Calculated properties

- clean AlN(10-10), C atom (bonded to H and 2 C; C-C 1.38 to 1.39 Å; one of 2 alike) of intact adsorbed pyridine, coverage 1.08 per nm²: PBEsol ΔSCF on r2SCAN+rVV10 geometries (remark: not checked against measurements; less sure, as electrons probably drifted into a level that the hole pulls down) core-level C 1s binding-energy shift (relative to C bonded to H and 2 C in gaseous pyridine, the lower in binding energy of 2 such) 0.12 eV
- bare hexagonal La2O3(0001), C atom (in CHO2; bonded to H and 2 O) of reacted HCOOH (split into CHO2 (on La) and H (on O)), coverage 0.83 per nm²: HSE06 ΔSCF on r2SCAN+rVV10 geometries (remark: not checked against measurements; other products may be lower; a little less sure, as it converged slowly) core-level C 1s binding-energy shift (relative to C bonded to H and 2 O in gaseous HCOOH) -2.60 eV
- OH-terminated α-cristobalite SiO2(101) bearing 4.9 single Si–OH groups per square nanometer, C atom (in C13H17Hf; bonded to 3 H and C; one of 2 alike) of the adsorbed product of the step O-H* + Hf(MeCp)2Me(OMe) → O-Hf(MeCp)2Me* + MeOH, coverage 0.61 per nm²: PBEsol ΔSCF on r2SCAN+rVV10 geometries (remark: not checked against measurements; the product may have lower forms) core-level C 1s binding-energy shift (relative to C bonded to 3 H and C in gaseous Hf(MeCp)2Me(OMe)) -0.37 eV
- pristine am-Al2O3 surface, C atom (in CF; bonded to F, and to O and Al of the surface) of reacted CF2 (split into CF (on Al and O) and F (on Al)), coverage 0.90 per nm²: PBEsol ΔSCF on r2SCAN+rVV10 geometries (remark: not checked against measurements; one small patch, and a learned potential made the glass; other products may be lower; less sure, as electrons probably drifted into a level that the hole pulls down) core-level C 1s binding-energy shift (relative to C bonded to 2 F in gaseous CF2) -3.14 eV
- pristine Co(0001), C atom (bonded to N and 2 C, and to Co of the surface) of intact adsorbed benzotriazole, coverage 1.19 per nm²: RPBE ΔSCF on r2SCAN+rVV10 geometries (remark: not checked against measurements) core-level C 1s binding-energy shift (relative to C bonded to N and 2 C in gaseous benzotriazole, 1.38, 1.40 and 1.41 Å from its heavy neighbours, after adding the adsorbate-free surface's work function) -0.88 eV
- pristine Cu(100), C atom (bonded to 3 H and C) of intact adsorbed EtSH, coverage 0.99 per nm²: PBEsol ΔSCF on r2SCAN+rVV10 geometries (remark: not checked against measurements; the hole is probably overscreened in this small cell) core-level C 1s binding-energy shift (relative to C bonded to 3 H and C in gaseous EtSH, after adding the adsorbate-free surface's work function) -0.75 eV
- Si0.5Ge0.5(100) with Si–OH and Ge–H on every dimer, alternating sides along the dimer row, C atom (in C11H24N3Zr; bonded to 3 H and N; one of 6 alike) of reacted ZrCp(NMe2)3 (turned into C11H24N3Zr (with H from the slab, on O)), coverage 0.82 per nm²: r2SCAN ΔSCF on r2SCAN+rVV10 geometries (remark: not checked against measurements; one random arrangement of the alloy; other products may be lower) core-level C 1s binding-energy shift (relative to C bonded to 3 H and N in gaseous ZrCp(NMe2)3) -0.67 eV, initial-state part of the C 1s shift (relative to C bonded to 3 H and N in gaseous ZrCp(NMe2)3) 0.32 eV, final-state (screening) part of the C 1s shift (relative to C bonded to 3 H and N in gaseous ZrCp(NMe2)3) -0.99 eV
- bare β-Si3N4 (0001) surface, C atom (in C5H5Mg; bonded to H and 2 C, and to Si of the surface; one of 2 alike) of reacted MgCp2 (split into C5H5Mg (on N and Si) and C5H5 (on Si)), coverage 0.67 per nm²: HSE06 ΔSCF on r2SCAN+rVV10 geometries (remark: not checked against measurements; the surface is metastable, as it has a lower form; other products may be lower) core-level C 1s binding-energy shift (relative to C bonded to H, 2 C and Mg in gaseous MgCp2) 0.18 eV
- SiO2/4H-SiC(11-20), C atom (bonded to 1 C at 1.57 Å and 3 Si at 1.93 to 1.95 Å; 1.7 Å from the defect's centre; 3.9 Å into the 4H-SiC from the interface) at a Si vacancy (charge +1; spin moment 1 μB; 5.3 Å into the 4H-SiC from the interface) in a stack: r2SCAN ΔSCF on HSE06 geometries (remark: atoms' shifts narrowly missed their lab check; one small model of the interface; the mean of any spin-split line; atoms move off their sites) core-level C 1s binding-energy shift (relative to the same atom without the defect) 1.05 eV
- H/Ge(100)-(2×1) (1 ML, one H per dimer atom), C atom (in C2H6Ga; bonded to 3 H and Ga; one of 2 alike) of the adsorbed product of the step Ge-H* + GaMe3 → Ge-GaMe2* + CH4, coverage 0.78 per nm²: PBEsol ΔSCF on r2SCAN+rVV10 geometries (remark: not checked against measurements; the product may have lower forms) core-level C 1s binding-energy shift (relative to C bonded to 3 H and Ga in gaseous GaMe3) -1.22 eV
- (0001)-oriented wurtzite-phase ZnO, surface-hydroxylated to 5.6 bridging OH groups/nm², C atom (bonded to O and Mo, and to O of the surface) of intact adsorbed Mo(CO)6, coverage 0.92 per nm²: PBEsol ΔSCF on r2SCAN+rVV10 geometries (remark: not checked against measurements; the slab has an unscreened polarization field; a bond of the surface opens; less sure, as electrons probably drifted into a level that the hole pulls down) core-level C 1s binding-energy shift (relative to C bonded to O and Mo in gaseous hexacarbonylmolybdenum) -3.62 eV
- bare Mo(110), C atom (bonded to H, 2 C and Hf, and to Mo of the surface) of intact adsorbed HfCp(NMe2)3, coverage 0.89 per nm²: r2SCAN ΔSCF on r2SCAN+rVV10 geometries (remark: not checked against measurements; partly dissociated, with a bond stretched by over 18%) core-level C 1s binding-energy shift (relative to C bonded to H, 2 C and Hf in gaseous HfCp(NMe2)3, after adding the adsorbate-free surface's work function) -1.30 eV, initial-state part of the C 1s shift (relative to C bonded to H, 2 C and Hf in gaseous HfCp(NMe2)3, after adding the adsorbate-free surface's work function) 1.29 eV, final-state (screening) part of the C 1s shift (relative to C bonded to H, 2 C and Hf in gaseous HfCp(NMe2)3, after adding the adsorbate-free surface's work function) -2.59 eV
- pristine W(110), C atom (bonded to 3 H and Si; one of 3 alike) of intact adsorbed trimethyl(pyrrolidino)silane, coverage 0.88 per nm²: RPBE ΔSCF on r2SCAN+rVV10 geometries (remark: not checked against measurements) core-level C 1s binding-energy shift (relative to C bonded to 3 H and Si in gaseous SiMe3(NC4H8), after adding the adsorbate-free surface's work function) -0.61 eV
- hydroxylated m-HfO2(-111) with terminal and bridging OH coverages of 2.3 and 2.3 nm⁻², C atom (in C3H8AlO2; bonded to H, O and 2 C) of the adsorbed product of the step O-AlMe(OiPr)* + H2O → O-Al(OH)(OiPr)* + CH4 (earlier: AlMe2(OiPr) monomer binds at O-H and loses Me as CH4), coverage 0.76 per nm²: HSE06 ΔSCF on r2SCAN+rVV10 geometries (remark: not checked against measurements; the product may have lower forms) core-level C 1s binding-energy shift (relative to C bonded to H, O and 2 C in gaseous AlMe2(OiPr)) -0.28 eV